Computed values

Task: estimate the r2SCAN meta-GGA result for hexagonal Ru-Ir compound Ru₅Ir in P6̄2m.
Answer: ρ_ph(300 K) in the ab plane 9.691 micro-ohm cm, c-axis resistivity due to electron-phonon scattering at room temperature 7.054 micro-ohm cm, electron-phonon coupling strength λ 0.496 and mean free path of electrons at room temperature 7.569 nm

Q: What does r2SCAN meta-GGA give for YW2Si2C in P4/mmm?
A: The ρ_ph(300 K) in the ab plane is 41.01 micro-ohm cm, the c-axis resistivity due to electron-phonon scattering at room temperature is 47.63 micro-ohm cm, the electron-phonon coupling strength λ is 0.718 and the mean free path of electrons at room temperature is 3.868 nm.

Q: What does DFT (PBEsol) give for tetragonal LaB₂C₂ in P4/mbm?
A: The ρ_ph(300 K) in the ab plane is 11.60 micro-ohm cm, the c-axis resistivity due to electron-phonon scattering at room temperature is 22.63 micro-ohm cm, the electron-phonon coupling strength λ is 0.328 and the mean free path of electrons at room temperature is 12.82 nm.

Q: What does r2SCAN meta-GGA give for hexagonal Zr-W-Ir compound ZrWIr₆ in P6̄m2 (lattice fixed to that of TaWIr₆)?
A: The ρ_ph(300 K) in the ab plane is 10.72 micro-ohm cm, the c-axis resistivity due to electron-phonon scattering at room temperature is 8.901 micro-ohm cm, the electron-phonon coupling strength λ is 0.245 and the mean free path of electrons at room temperature is 15.11 nm.

Q: What does DFT (PBEsol) give for Ti4GePN2 in P-6m2 (on the lattice of V4GePN2)?
A: The ρ_ph(300 K) in the ab plane is 12.84 micro-ohm cm, the c-axis resistivity due to electron-phonon scattering at room temperature is 29.55 micro-ohm cm, the electron-phonon coupling strength λ is 0.271 and the mean free path of electrons at room temperature is 9.932 nm.

Task: estimate the DFT (PBEsol) result for tetragonal Pt-Ag compound Pt₂Ag in I4/mmm.
Answer: ρ_ph(300 K) in the ab plane 13.23 micro-ohm cm, c-axis resistivity due to electron-phonon scattering at room temperature 20.93 micro-ohm cm, electron-phonon coupling strength λ 0.413 and mean free path of electrons at room temperature 6.270 nm

Task: estimate the r2SCAN meta-GGA result for tetragonal Sr-Ta-Pt compound SrTa₂Pt₂ in I4/mmm.
Answer: ρ_ph(300 K) in the ab plane 16.04 micro-ohm cm, c-axis resistivity due to electron-phonon scattering at room temperature 15.04 micro-ohm cm, electron-phonon coupling strength λ 0.244 and mean free path of electrons at room temperature 11.04 nm

Q: What does DFT (PBEsol) give for hexagonal vanadium zinc aluminum carbide V₄ZnAlC₂ in P6̄m2 (lattice fixed to that of V₄AuAlC₂)?
A: The ρ_ph(300 K) in the ab plane is 34.69 micro-ohm cm, the c-axis resistivity due to electron-phonon scattering at room temperature is 82.34 micro-ohm cm and the mean free path of electrons at room temperature is 4.819 nm.

Task: estimate the DFT (PBEsol) result for trigonal lutetium gold copper germanide Lu₂AuCuGe₂ in P3m1 (lattice fixed to that of Y₂AuCuGe₂) (remark: doubtful).
Answer: ρ_ph(300 K) in the ab plane 45.00 micro-ohm cm, c-axis resistivity due to electron-phonon scattering at room temperature 132.2 micro-ohm cm, electron-phonon coupling strength λ 0.178 and mean free path of electrons at room temperature 14.53 nm

Q: What does r2SCAN meta-GGA give for tetragonal Sc-Ru-Au compound Sc₃Ru₂Au in P4/mmm (remark: doubtful)?
A: The ρ_ph(300 K) in the ab plane is 10.42 micro-ohm cm.

Task: estimate the r2SCAN meta-GGA result for hexagonal Mo₃AsP₂ in P6̄m2.
Answer: ρ_ph(300 K) in the ab plane 14.36 micro-ohm cm, c-axis resistivity due to electron-phonon scattering at room temperature 10.77 micro-ohm cm, electron-phonon coupling strength λ 0.288 and mean free path of electrons at room temperature 9.277 nm

Q: What does r2SCAN meta-GGA give for rhombohedral vanadium iridium carbide V₂IrC in R3m?
A: The ρ_ph(300 K) in the ab plane is 16.92 micro-ohm cm, the c-axis resistivity due to electron-phonon scattering at room temperature is 34.53 micro-ohm cm, the electron-phonon coupling strength λ is 0.241 and the mean free path of electrons at room temperature is 8.170 nm.